According to HSE06@PBE, ordered Ga0.5Al0.5N in P3m1, trigonal (under biaxial strain of -1.2% in the (0001) plane) has a calculated lowest direct bandgap of 3.902 eV.